Computed values

| Crystal | Symmetry | Case | Theory | Remark | Isotropic component of the ⁵⁷Fe A tensor [MHz] | Iron-57 axial hyperfine constant (A∥ − A_iso)/2 [MHz] |
|---|---|---|---|---|---|---|
| wurtzite GaN | P63mc, #186 | (In_Ga + Fe_Ga) complex, charge 0, spin 5/2, about Cs symmetry, nucleus: Fe with 4 N at 1.95 to 1.98 Å, part of the defect and with the most spin | PBEsol on HSE06 geometries | transition-metal guests' couplings missed their lab check; the orbital term is left out, and may be large | -11.3 | -0.12 |